PBEsol predicts that the neutral B_i defect in ZnFe8 (I4/mmm) (27-atom cell) has a maximum change in position of a host atom of 0.451 Å.
MS2 predicts that the P_As defect (next to 3 Al and 1 In) in Al4In2As3Sb3 (P1) (1 in 6) has a calculated largest E_g near the Fermi energy of 0.704 eV and a calculated energy gap between occupied and unoccupied states of 0.704 eV.